Compound & Symmetry & System & Method & Remark & Total energy relative to the ferromagnetically initialized calculation [meV per Mn atom] \\
\hline
BaLaMn2O6 & P4/mmm & ↑↓↑↓ spin stacking of (001) planes & LDA & doubtful: it includes the strain energy of another functional's geometry & -37.51 \\
RbMnBr3 & P63/mmc & NM calculation & LDA+U & doubtful: it includes the strain energy of another functional's geometry & 3166 \\
Cu3Au-type MnZn3 & - & ↑↓↑↓ spin stacking of (001) planes & PBEsol & doubtful: it includes the strain energy of another functional's geometry & -41.81 \\
Cd3Mn2Te5 & R-3m & ↑↓↑↓ spin stacking of (10-10) planes & r2SCAN & doubtful: it includes the strain energy of another functional's geometry & -8.03 \\
MnS2 & Pa-3 & NM calculation & PBEsol & - & 211.1 \\
Mn6AlGaC2 & Fm-3m & no spin & r2SCAN & doubtful: it includes the strain energy of another functional's geometry & 519.0 \\
ThMn2 & P63/mmc & no spin & r2SCAN & doubtful: it includes the strain energy of another functional's geometry & 518.3 \\
MnWO4 & P2/c & NM calculation & PBE+U & doubtful: it includes the strain energy of another functional's geometry & 4674 \\
Mn3InC & Pm-3m & ↑↓↑↓ spin stacking of (111) planes & r2SCAN & doubtful: it includes the strain energy of another functional's geometry & 34.03 \\
MnSiN2 & Pna21 & ↑↓↑↓ spin stacking of (001) planes & PBEsol+U & doubtful: it includes the strain energy of another functional's geometry & -70.31 \\
MgMn6Sn6 & P6/mmm & ↑↓↑↓ spin stacking of (0001) planes & PBE & doubtful: it includes the strain energy of another functional's geometry & 28.97 \\
MnB4 & Immm & no spin & PBE & doubtful: it includes the strain energy of another functional's geometry & 50.57 \\
Mn3GaN & Pm-3m & NM calculation & LDA & doubtful: it includes the strain energy of another functional's geometry & 68.87 \\
Mn2OS & R-3m & ↑↓↑↓ spin stacking of (10-11) planes & LDA (VWN) & doubtful: it includes the strain energy of another functional's geometry & -36.89 \\
Mn2PCl & P3m1 & NM calculation & LDA & doubtful: it includes the strain energy of another functional's geometry & -197.7 \\
CsMn2P2 & I4/mmm & ↑↓↑↓ spin stacking of (001) planes & LDA & doubtful: it includes the strain energy of another functional's geometry & -5.56 \\
CdMnSSe & P3m1 & NM calculation & PW91+U & doubtful: it includes the strain energy of another functional's geometry & 4395 \\
HgMn3Te4 & P-3m1 & no spin & PBEsol & doubtful: it includes the strain energy of another functional's geometry & 293.2 \\
SrMnO3 & P63/mmc & NM calculation & RPBE & doubtful: it includes the strain energy of another functional's geometry & 795.9 \\
ScMn2AlC & P4/mmm & no spin & WC & doubtful: it includes the strain energy of another functional's geometry & 88.27 \\
InScMn2O6 & P-3m1 & ↑↓↑↓ spin stacking of (0001) planes & r2SCAN & doubtful: it includes the strain energy of another functional's geometry & 2.09 \\
K6MnTe4 & P63mc & NM calculation & SCAN & doubtful: it includes the strain energy of another functional's geometry & 3721 \\
NiAs-type MnTe & - & NM calculation & r2SCAN & doubtful: it includes the strain energy of another functional's geometry & 1464 \\